Calculated properties

Crystal & Space group & System & Theory & Remark & Result \\
\hline
orthorhombic NbWSi$_{4}$ & Amm2, no. 38 & +1.5% (010) biaxial strain & PET-OMat-S (machine-learned potential) & - & strain energy 5.674 meV/atom; direction-averaged in-plane stress σ$_{ip}$ (positive for tension) 4.135 GPa \\
TlI (thallium(I) iodide) & - & two-dimensional (2D) nanosheet, under an in-plane biaxial strain of +3% & DFT (PBE) & - & strain energy 8.333 meV/atom; mean in-plane stress (σ$_{xx}$ + σ$_{yy}$)/2 (negative in compression) 0.632 N/m \\
monoclinic Li$_{2}$GaAlO$_{4}$ & C2/m, no. 12 & +2% (001) biaxial strain, out-of-plane dimension fixed & PBE+D3 & - & strain energy 6.369 meV/atom; direction-averaged in-plane stress σ$_{ip}$ (positive for tension) 5.689 GPa \\
zinc-blende ZnS & F-43m, no. 216 & -1.6% [110] uniaxial strain & DFT (PBE) & - & strain energy 1.481 meV/atom; longitudinal stress in uniaxial tension (+) or compression (−) -1.452 GPa \\
orthorhombic perovskite BTO & - & +1% [010] uniaxial strain & DFT (PBE) & - & strain energy 0.526 meV/atom; longitudinal stress in uniaxial tension (+) or compression (−) 1.524 GPa \\
CuAu-ordered GaAlN2 & P-4m2 & +4.5% shear strain between [110] and [001] & SevenNet-0 (machine-learned potential) & - & strain energy 10.04 meV/atom; σ$_{shear}$ 6.407 GPa \\
Mg3CdZn4O8 & Pm & -1.5% biaxial strain in the (001) plane & MACE-MPA-0+D3(BJ) (machine-learned potential) & - & strain energy 3.407 meV/atom; direction-averaged in-plane stress σ$_{ip}$ (positive for tension) -2.974 GPa \\
stannite Cu2HgSiTe4 & I-42m & -1.2% biaxial strain in the (001) plane & DFT (PBEsol) & - & strain energy 1.621 meV/atom; direction-averaged in-plane stress σ$_{ip}$ (positive for tension) -0.767 GPa \\
hexagonal LaRu$_{3}$Si$_{2}$ & P6/mmm, no. 191 & -2.4% (0001) biaxial strain, out-of-plane dimension fixed & MACE-MPA-0 (machine-learned potential) & - & strain energy 21.90 meV/atom; direction-averaged in-plane stress σ$_{ip}$ (positive for tension) -9.127 GPa \\
orthorhombic Cd$_{4}$S$_{3}$Se & Pmm2, no. 25 & -0.8% (001) biaxial strain & DFT (PBEsol) & - & strain energy 0.590 meV/atom; direction-averaged in-plane stress σ$_{ip}$ (positive for tension) -0.382 GPa \\
orthorhombic WMo$_{3}$Te$_{8}$ & Pmm2, no. 25 & +1% (010) biaxial strain & rVV10 & - & strain energy 2.213 meV/atom; direction-averaged in-plane stress σ$_{ip}$ (positive for tension) 1.320 GPa \\
rhombohedral B$_{2}$NP & R3m, no. 160 & -1.5% (0001) biaxial strain & GFN1-xTB (tight binding) & - & strain energy 6.190 meV/atom; direction-averaged in-plane stress σ$_{ip}$ (positive for tension) -7.629 GPa \\
scheelite-type SrMoO4 & I41/a & +3% uniaxial strain along [001], other dimensions held & DFT (PBE) & - & strain energy 3.256 meV/atom; longitudinal stress in uniaxial tension (+) or compression (−) 2.520 GPa \\
orthorhombic CaPbTi$_{2}$O$_{6}$ & Pmm2, no. 25 & -1.5% [010] uniaxial strain & DFT-LDA & doubtful: it includes the strain energy of another functional's geometry & strain energy 0.782 meV/atom \\
nitratine (NaNO3) & R-3c & +2.4% biaxial strain in the (0001) plane, other dimensions held & DFT (PBEsol) & - & strain energy 2.465 meV/atom; direction-averaged in-plane stress σ$_{ip}$ (positive for tension) 1.786 GPa \\
rhombohedral InGa$_{3}$P$_{4}$ & R3m, no. 160 & +2.4% (11-20) biaxial strain & PET-OMAD-S (machine-learned potential) & - & strain energy 11.38 meV/atom; direction-averaged in-plane stress σ$_{ip}$ (positive for tension) 3.487 GPa \\
hexagonal GaS (gallium(II) sulfide) & P-6m2, no. 187 & +3% (0001) biaxial strain & DFT-LDA & - & strain energy 15.34 meV/atom; direction-averaged in-plane stress σ$_{ip}$ (positive for tension) 3.924 GPa \\
cubic LiHgP & F-43m, no. 216 & +3% (111) biaxial strain & DFT (PBE) & - & strain energy 11.11 meV/atom; direction-averaged in-plane stress σ$_{ip}$ (positive for tension) 2.911 GPa \\
cubic dititanium carbide & - & -1% (001) biaxial strain & SevenNet-0 (machine-learned potential) & - & strain energy 1.460 meV/atom; direction-averaged in-plane stress σ$_{ip}$ (positive for tension) -1.769 GPa \\
rhombohedral FeMg$_{3}$S$_{8}$ & R-3, no. 148 & -4.5% (11-20) biaxial strain, out-of-plane dimension fixed & DFT (PBEsol) & - & strain energy 49.62 meV/atom; direction-averaged in-plane stress σ$_{ip}$ (positive for tension) -11.48 GPa \\
trigonal MgZn$_{3}$O$_{4}$ & P3m1, no. 156 & -3% uniaxial deformation along [0001], cell otherwise fixed & DFT (PBEsol) & - & strain energy 6.814 meV/atom; longitudinal stress in uniaxial tension (+) or compression (−) -5.740 GPa \\
magnesium nickel iron oxide MgNiFe4O8 & R3m & shear strain of +3.38% between the [11-20] and [0001] directions & PET-OMat-S (machine-learned potential) & - & strain energy 2.154 meV/atom; σ$_{shear}$ 1.873 GPa \\
trigonal Ge$_{5}$Si$_{3}$ & P3m1, no. 156 & +1.2% [1-100] uniaxial strain & DFT (PBEsol) & - & strain energy 1.374 meV/atom; longitudinal stress in uniaxial tension (+) or compression (−) 1.693 GPa \\
monoclinic GeSi$_{7}$ & C2/m, no. 12 & -0.75% (010) biaxial strain & DFT (PBEsol) & - & strain energy 1.460 meV/atom; direction-averaged in-plane stress σ$_{ip}$ (positive for tension) -1.520 GPa \\